Simulation summary

RPBE gives Mn diffusion in bulk hcp Ru (remark: the same calculation in r2SCAN missed its lab check) an Ea (diffusion, incl. any defect formation) of 4.63 eV.

PBEsol gives C diffusion along the Σ19 (116)[1-10] symmetric tilt grain boundary in bcc Mo (remark: the same calculation in r2SCAN missed its lab check) a sum of migration energy along [1-10] and any defect formation energy of 1.12 eV, a sum of migration energy along [33-1] and any defect formation energy of 3.48 eV, an activation energy in the easiest direction minus the bulk value of -0.21 eV and an Ea,gb(min) − Ea,bulk + ΔE_seg of -2.75 eV.